- InGaZnO$_4$ in the amorphous state, O atom (neighbours Ga at 1.86 Å (which has 4 O), Zn at 1.98 Å (4 O), Zn at 2.01 Å (3 O); 3.25 Å from the defect) at an O vacancy (charge +1; the missing O was bonded to 2 Ga and 2 Zn; nearest metals Ga at 1.6 Å, Zn at 1.9 Å, Zn at 2.4 Å, Ga at 2.4 Å and Zn at 3.5 Å): r2SCAN meta-GGA (remark: a learned potential made the glass; this form is never the stable one in HSE06) net s spin on the atom (in its PAW sphere) 0.005 electrons, net p spin on the atom (in its PAW sphere) 0.048 electrons